Calculated properties

Ti8CoIr in P21/m, +2.25% shear strain between [001] and [100] | DFT-PBEsol | computed electronic band gap 0.00 eV
CsCaI3 (cesium calcium iodide) in Cmcm, on the lattice of CsPbI3 | DFT-HSE06 | computed electronic band gap 4.62 eV
Rb4Te3Se in Pm, +3% biaxial strain in the (001) plane | GLLB-SC | computed electronic band gap 2.21 eV
33R-silicon carbide, +1.2% biaxial strain in the (10-10) plane | DFT-HSE06 | computed electronic band gap 2.75 eV [experiment: unstrained SiC (33R, R3m): band gap = 3.0 eV (4.2 K)]
Ba4SSe3 in R-3m | DFT-HSE06 | computed electronic band gap 2.90 eV
VNi in Pm-3m | HSE12 | computed electronic band gap 0.00 eV
CdZrN2 in I41/amd, +1.5% uniaxial strain along [001] | DFT (LDA) | computed electronic band gap 0.48 eV
Ga2Al3As4Sb in Imm2 | DFT-HSE06 | computed electronic band gap 1.57 eV